[r2SCAN] K3LiPb4 (Cmcm): theoretical band gap = 0.35 eV
[r2SCAN+rVV10] ZnIn2Te4 (zinc indium telluride) (I-4): theoretical band gap = 1.37 eV [measured: band gap = 1.4 eV (indirect, photoconductivity)]
[r2SCAN] Fe5Pt4 (I4/mmm): theoretical band gap = 0.00 eV
[r2SCAN] Ni3Rh (P63/mmc): theoretical band gap = 0.00 eV